DFT results

splitting of an adsorbed CN species into atomic C and atomic N, both adsorbed on Ru(10$\bar{1}$5) by harmonic transition-state theory on RPBE//rev-vdW-DF2 -> log10(k$_f$/s⁻¹) at 200 °C -1.7, log10(k$_f$/s⁻¹) at 300 °C 0.9, log10(k$_f$/s⁻¹) at 400 °C 2.7, log10 of the reverse rate constant in s⁻¹ at 300 °C, per site at unit coverages 0.7
surface reaction CH$_3$C(CH)CH$_2$_ads → CH$_3$C(CH)CH_ads + H_ads on single-crystal Mo(321) by harmonic transition-state theory on RPBE//rev-vdW-DF2 -> log10(k$_f$/s⁻¹) at 200 °C 5.8, log10(k$_f$/s⁻¹) at 300 °C 7.1, log10(k$_f$/s⁻¹) at 400 °C 8.0, log10 of the reverse rate constant in s⁻¹ at 300 °C, per site at unit coverages 0.9